Formula	Space group	Functional	Result
Na$_{5}$Hg$_{3}$	I4/mcm, No. 140	DFT (PBE)	density 5.19 g/cm³; energy above competing phases 10 meV/atom; cohesive energy 0.95 eV/atom; states at Fermi level 0.43 per eV per atom
Na2CaS2	Pbcn	DFT (r2SCAN)	volume 25.3 Å³/atom
LiZrSe$_{2}$Cl	P$\bar{3}$m1, No. 164	r2SCAN+rVV10	magnetic moment 0.00 μB/atom
BaFe$_{2}$O$_{4}$	P6$_{3}$22, No. 182	DFT (PBE)	magnetic moment 0.00 μB/atom
Ra2TeF2	P4/mmm	r2SCANh	volume 29.3 Å³/atom
LaPTe	P2$_{1}$/m, No. 11	DFT (r2SCAN)	density 5.75 g/cm³; energy above competing phases 27 meV/atom; cohesive energy 4.65 eV/atom
RbClF$_{2}$	P4/mmm, No. 123	diffusion Monte Carlo on cohesion (with LDA's fixed nodes, against r2SCAN+rVV10)	correction by diffusion Monte Carlo to the cohesive energy -0.17 eV per atom
LiAlO$_{2}$	P6$_{3}$mc, No. 186	hybrid DFT (HSE06)	calculated band gap 8.32 eV